Calculated properties

According to PBEsol, tetragonal barium titanate (+2.4% uniaxial deformation along [110]) has an E(ε) − E(0) of 5.834 meV atom⁻¹ and a uniaxial stress (+ tensile, − compressive) of 6.296 GPa.

According to r2SCAN, tetragonal SrPtCuGa₂ in P4/nmm ((001) biaxial strain, ε = +0.5%) has a strain along the (001) plane normal of -0.767 %.

At the PBEsol level, rhombohedral NbTiCo₁₀ in R3̄ shows a DOS near EF (about ±0.4 eV) of 1.228 states/eV per atom, a spin polarisation near the Fermi level of -33.84 % and a largest on-site spin moment of 1.302 μ_B.

At the LDA level, monoclinic ScBr₂I in C2/m ((001) biaxial strain, ε = -1.2%) shows an electron effective mass of 1.20 mₑ.